Calculated properties

Ta in place of one Si atom 5.4 Å below the Si-terminated C49-TiSi2(021) surface, axes a < c < b by RPBE on rescaled rev-vdW-DF2 geometries (remark: the same calculation in rev-vdW-DF2 missed its lab check on pure metals; the real surface would probably be partly covered by its own adatoms) → substitutional energy of Ta at the Si site (μ_Ta and μ_Si from the pure solids) 1.37 eV